SiH2(NHtBu)2 adsorbed on bare CoSi2(111), ending in a Si-Co-Si trilayer, molecularly adsorbed at 0.91 per nm² by rev-vdW-DF2 (remark: at best metastable, as a reacted form is lower in r2SCAN+rVV10) -> shortest adsorbate–surface N–Si distance 2.19 Å
NMe3 adsorbed on amorphous SiO2 with 4.1 F per nm², molecularly adsorbed at 0.69 per nm² by r2SCAN+rVV10 (remark: one small patch, and a learned potential made the glass; the surface is metastable, as it has a lower form) -> shortest adsorbate–surface N–Si distance 2.16 Å, largest change in d(C–N) from the free to the adsorbed molecule 0.030 Å, largest change in d(C–H) from the free to the adsorbed molecule -0.012 Å
N₂ adsorbate on the Si termination of hexagonal MoSi₂(10-11) by rev-vdW-DF2 (remark: the surface itself rearranges) -> shortest N-Si distance (adsorbate N, surface Si) 2.06 Å, shortest N-Mo distance (adsorbate N, surface Mo) 1.97 Å, d(N–N) in the adsorbate 1.16 Å
Hdmap adsorbed on Ni/Si-terminated NiSi(111), Hdmap: 1-dimethylamino-2-propanol by rev-vdW-DF2 -> shortest N-Si distance (adsorbate N, surface Si) 2.08 Å, d(C–C) in the adsorbate 1.52 Å, C-O bond length of the adsorbed species 1.44 Å, longest C-N bond length in the adsorbate 1.51 Å
SiF₂N(CH₃)₂ on the Si-terminated (111) surface of NiSi₂ by rev-vdW-DF2 -> shortest N-Si distance (adsorbate N, surface Si) 2.00 Å, nearest-neighbor distance from adsorbate Si to surface Si 2.34 Å, C-N bond length of the adsorbed species 1.50 Å, N-Si bond length of the adsorbed species 1.91 Å, Si-F bond length of the adsorbed species 1.61 Å